Computed values

With PBEsol, we obtain for monoclinic NaAuSe2 [C2/m] a bulk modulus B of 34 GPa. With PBEsol, we obtain for monoclinic Ni4Ga4SiGe [C2/m] a bulk modulus B of 142 GPa. Calculations on hexagonal CsBeAs [P-6m2] with PBEsol yield a bulk modulus B of 40 GPa. With PBEsol, we obtain for cubic Pt7Pd [Fm-3m] a bulk modulus B of 279 GPa. With PET-OMat-S (machine-learned potential), we obtain for rhombohedral VFe3O6 [R3] (remark: not the ground state) a bulk modulus B of 179 GPa. Calculations on Cs3KAg2Sb2 [Pm] with PBEsol yield a bulk modulus B of 16 GPa. With MACE-MPA-0 (machine-learned potential), we obtain for tetragonal WPtCu [I4mm] a bulk modulus B of 225 GPa. Calculations on cubic Co4Al5Si3 [P-43m] with r2SCAN yield a bulk modulus B of 151 GPa. Calculations on rhombohedral Cd4S2SeTe [R3m] with PBEsol yield a bulk modulus B of 52 GPa. Calculations on tetragonal LaAgN [P4/nmm] with HSE06 yield a bulk modulus B of 89 GPa. With r2SCAN, we obtain for cubic tantalum trialuminide (TaAl3) [Pm-3m] a bulk modulus B of 138 GPa. With PBEsol, we obtain for tetragonal V6RuMo [P4/mmm] a bulk modulus B of 231 GPa. Calculations on tetragonal W2IrRh [I4/mmm] with PBEsol yield a bulk modulus B of 344 GPa. Calculations on tetragonal Nb8Ag [I4/mmm] with PET-OMat-S (machine-learned potential) yield a bulk modulus B of 163 GPa. With PET-MAD-S 1.6 (machine-learned potential), we obtain for AgRb2GaF6 [P-3m1] a bulk modulus B of 21 GPa. Calculations on Rh7Co [Fm-3m] with PBEsol (remark: not the ground state) yield a bulk modulus B of 279 GPa.